DFT results

[r2SCAN+rVV10//rev-vdW-DF2] CCHCC(O)CH2CH2CC* → CH2C(O)CCHC* + CH2CC* on Ir(100) (remark: not checked against measurements): reaction energy (each species adsorbed separately) = -0.29 eV
[r2SCAN+rVV10//rev-vdW-DF2] reaction Mo((CH3)3CNH)((CH3)3CN)N* + H* → Mo((CH3)3CN)N* + (CH3)3CNH2* on Mo/N-terminated β-Mo2N(001) (remark: this method puts whole depositions too far uphill; the program warned about an electronic state): reaction energy (each species adsorbed separately) = 0.85 eV
[HSE06-D3(BJ)//r2SCAN+rVV10 with a ωB97M-V cluster correction] amorphous SiO2 with 4.1 F per nm², etch step (*O)SiF3 + CF3(g) → *O• + SiF3(CF3)(g) (CF3• breaking the last Si-O back bond, from the Si side; once the site has reacted with 2 HF), at a site where one Si atom starts bonded to F at 1.56, F at 1.57, F at 1.57, O at 1.60 Å, 1.45 nm² cell (remark: not checked against measurements; one patch of a glass that a learned potential made; one site of one small amorphous model; other bonds change too; the surface is metastable, as it has a lower form): reaction energy (from the separated reactants to the separated products) = 2.99 eV, reaction energy (from the separated reactants to the adsorbed products, before desorption) = 2.44 eV, desorption energy of the gaseous product = 0.54 eV
[optB88-vdW//rev-vdW-DF2] dissociation of adsorbed Si2H6 into 2 SiH3* on Si-terminated tetragonal MoSi2(112) precovered with 19.4 Mo atoms nm⁻², slab cell with a surface area of 1.24 nm² (remark: not checked against measurements; the surface itself rearranges; the layer rearranges into a lower form than its reference; an adsorbed state may be short-lived; it may split as it lands): reaction energy (each species adsorbed separately) = -1.37 eV
[optB88-vdW//rev-vdW-DF2] the reaction HF* → F* + H* on Si-terminated PtSi(011) (axes b < a < c) precovered with 5.7 F per nm², 1.58 nm² cell (remark: not checked against measurements; the surface itself rearranges; the layer rearranges into a lower form than its reference; an adsorbed state may be short-lived): reaction energy (each species adsorbed separately) = -0.50 eV
[RPBE//r2SCAN+rVV10] Co(0001) surface, no adsorbates or surface termination groups, reaction OMe* → H2C=O* + H* (ligand's decomposition on a metal; following MeOH → OMe* + H), in-plane supercell area 0.84 nm² (remark: not checked against measurements): reaction energy = 0.71 eV, reaction energy (to the product, at the best site found) = 0.64 eV
[r2SCAN+rVV10//rev-vdW-DF2] SiBr2N(CH3)2(a) → N(CH3)2(a) + SiBr2(a) at the Si-terminated Mo5Si3(110) surface (remark: not checked against measurements): reaction energy (each species adsorbed separately) = -0.58 eV
[rev-vdW-DF2] dissociation of adsorbed Zn(C2H5)F into adsorbed Zn(C2H5) and F on Pt(111) (remark: this method puts whole depositions too far uphill): reaction energy (each species adsorbed separately) = 0.32 eV
[RPBE//rev-vdW-DF2] decomposition of Zr(C2H4)I3* to ZrI3* + C2H4* on D0₂₃-structured (I4/mmm) ZrAl3(110) with Al termination (remark: this method puts whole depositions too far uphill): reaction energy (each species adsorbed separately) = 0.08 eV
[r2SCAN+rVV10//rev-vdW-DF2] SiI3N(CH3)2* → N(CH3)2* + SiI3* on the Si-terminated C49-TiSi2(021) surface (a < c < b) (remark: not checked against measurements; the surface itself rearranges; an adsorbate has partly split): reaction energy (each species adsorbed separately) = -1.43 eV
[r2SCAN on r2SCAN+rVV10 geometries] glassy Al3O3N, reaction Al-N + NH3 → Al-NH2 + H-N of one molecule with one Al-N bond, lowest-lying among such bonds considered (remark: the same calculation in r2SCAN+rVV10 missed its lab check on reaction energies; a learned potential made the glass; the search is unsure in glasses with a metal; the attacked bond doesn't fully break): reaction energy (from the free gas and the empty glass, negative if favourable) = -0.71 eV
[optB88-vdW//rev-vdW-DF2] decomposition of adsorbed CHCHCCHC to adsorbed CHCHCCH and adsorbed atomic carbon on the Rh(100) surface (remark: not checked against measurements): reaction energy (each species adsorbed separately) = -0.81 eV
[r2SCAN on r2SCAN+rVV10 geometries] OSG (SiCOH) with one methyl group per three Si atoms (modeled as Si30C10O55H30), reaction Si-O + HBr → Si-Br + H-O of one molecule with one Si-O bond, at one 1.63 Å bond selected for a low product energy, attacked Si coordinated by 3 O and 1 C, leaving O by 2 Si, Si–O–Si angle 151° (remark: the same calculation in r2SCAN+rVV10 missed its lab check on reaction energies; the glass is a bond-switching model): reaction energy (from the free gas and the empty glass, negative if favourable) = -0.13 eV
[optB88-vdW//rev-vdW-DF2] cleavage of SiH2I2* into SiHI2* and H* on the (111) face of Ni/Si-terminated NiSi predosed with 1.9 Me-amd per square nanometre, 1.54 nm² cell, Me-amd: N,N'-dimethylacetamidinate (remark: not checked against measurements; a pose with a barely broken bond is lower; an adsorbed state may be short-lived; it may split as it lands; the layer rearranges into a higher form than its reference, and a lower one may exist; the search may have missed a lower arrangement of the layer): reaction energy (each species adsorbed separately) = -1.19 eV
[r2SCAN+rVV10//rev-vdW-DF2] step SiH4* + Br* -> SiH3* + HBr* over Sc/Si-terminated ScSi(010), axes c < a < b (remark: not checked against measurements): reaction energy (each species adsorbed separately) = 2.54 eV
[PBE0-D3(BJ) on r2SCAN+rVV10 geometries] methyl-terminated OSG (SiCOH) with Me/Si = 1.0 (Si22C22O33H66 cell), reaction Si-CH3 + CH3OH → Si-OCH3 + CH4 of one molecule with one Si-CH3 bond, lowest-lying among such bonds considered (remark: the same calculation in r2SCAN+rVV10 missed its lab check on reaction energies; the glass is a bond-switching model): reaction energy (from the free gas and the empty glass, with the by-product removed to the gas, negative if favourable) = -1.28 eV
[RPBE//r2SCAN+rVV10] non-crystalline Si3N4 with surface concentrations [NH2] = 4.3 nm⁻² and [NH] = 4.3 nm⁻², etch step (*N)2(*NH)Si(OH) + H2O(g) → (*N)(*NH)Si(OH)2 + *NH (H2O breaking the Si-N back bond (to *N), with a neighbouring group of the surface as the proton's relay), fourfold-coordinated Si, initially 1.64 Å from O and 1.71/1.79/1.86 Å from its N neighbors, 1.86 Å bond dissociates, 1.16 nm² simulation cell (remark: not checked against measurements; its edge-sharing tetrahedra may be unusually reactive; one patch of a glass that a learned potential made; one site of one small amorphous model; the surface is metastable, as it has a lower form): reaction energy (from the separated reactants to the product) = -1.32 eV
[RPBE//rev-vdW-DF2] reaction Hf(cyclo[CCHCHCHCH])CpCl2* → HfCpCl2* + cyclo[CCHCHCHCH]* on Si-terminated HfSi(210) (axes b < c < a) (remark: this method puts whole depositions too far uphill; an adsorbate's ring lies on the surface, and has nearly left its metal): reaction energy (each species adsorbed separately) = -0.77 eV
[optB88-vdW//rev-vdW-DF2] surface reaction cyclo[CH(CH3)CH2N(CH3)2SiO](ads) → SiOCH(CH2N(CH3)2)(CH3)(ads) on Ni(111) (remark: not checked against measurements): reaction energy (each species adsorbed separately) = 0.19 eV
[rev-vdW-DF2] the reaction ZnCl2* → ZnCl* + Cl* on W(110) (remark: this method puts whole depositions too far uphill): reaction energy (each species adsorbed separately) = -0.85 eV
[rev-vdW-DF2//r2SCAN+rVV10] Ge(100)(2×1)-F, one F atop each dimer atom, etch step (*Ge)2(*GeF)GeF + F(g) → (*Ge)2GeF2 + *GeF• (F• breaking the Ge-Ge dimer bond), 1.28 nm² slab cell (remark: not checked against measurements): reaction energy (from the separated reactants to the product) = -3.93 eV
[r2SCAN+rVV10//rev-vdW-DF2] C2(ads) → 2 C(ads) on NiAl(100) (Al termination) (remark: not checked against measurements): reaction energy (each species adsorbed separately) = -1.37 eV
[rev-vdW-DF2//r2SCAN+rVV10] otherwise clean InN(10-10), reaction OH* → O* + H* (decomposition of an adsorbed fragment; the group's H moves to a surface N atom that is three or more bonds from its site, and its O atom bonds to a surface In atom that is two bonds from its site) at two bonded surface atoms (In-OH and N-H), 1.61 nm² cell (remark: not checked against measurements): reaction energy = 0.20 eV, reaction energy (to the product, at the best site found) = -0.18 eV
[RPBE//r2SCAN+rVV10] otherwise H-terminated 4H-SiC(11-20), reaction F* + H* → HF(g) (recombinative desorption) at two bonded surface atoms (Si-F and C-H), A_cell = 1.07 nm² (remark: not checked against measurements): reaction energy (to the separated products) = 3.84 eV, reaction energy (to the adsorbed products, before desorption) = 3.45 eV, desorption energy of the gaseous product = 0.38 eV